r2SCAN+rVV10 gives GdBrCl (R3m, No. 160) (remark: the magnetic order is undecided) a maximum on-site magnetic moment of 7.30 μB, a saturation magnetization of 1.12 T and an energy by which FM order is favored over the best competing order of 0.3 meV per magnetic atom.